Calculated properties

* Al1 Co1 [#221], pulled along [111] under a steady isostatic pressure of 4 GPa, otherwise free to deform, stress and strain zeroed after pressurization: DFT-r2SCAN (remark: run without spin, though a magnetic state lies lower at the highest stress) shortest Co–Al bond length at peak stress among bonds present in the unstrained crystal 2.4 angstrom, maximum Co–Al bond length at peak stress (bonds as defined in the unstrained crystal) 3.09 angstrom, smallest cobalt–cobalt separation at maximum stress between atoms that were neighbours at zero strain 3 angstrom, d$_{max}$(Co–Co) at peak stress over the neighbour pairs of the undeformed lattice 3.00 angstrom, smallest aluminum–aluminum separation at maximum stress between atoms that were neighbours at zero strain 3 angstrom, d$_{max}$(Al–Al) at peak stress over the neighbour pairs of the undeformed lattice 3.00 angstrom